First-principles data

Compound & Space group & System & Functional & Remark & γ$_{usf}$ with in-plane atomic positions held fixed and relaxation along the plane normal [mJ/m²] \\
\hline
cubic HfC & Fm-3m & shear displacement of 1/2[1-10] across the (111) slip plane & PBEsol on r2SCAN geometries & not checked against measurements & 3754 \\